Simulation summary

r²SCAN+U run on CuFeTeO6 in P4_2nm, No. 102 finished: electrons per atom (filled shells, Cu 3d) = 8.9, band centre from the valence band top (filled shells, Cu 3d) = -4.79 eV, electrons per atom (filled shells, Fe 3d) = 5.6, band centre from the valence band top (filled shells, Fe 3d) = -5.79 eV, electrons per atom (filled shells, Te 5s) = 0.7, band centre from the valence band top (filled shells, Te 5s) = -10.04 eV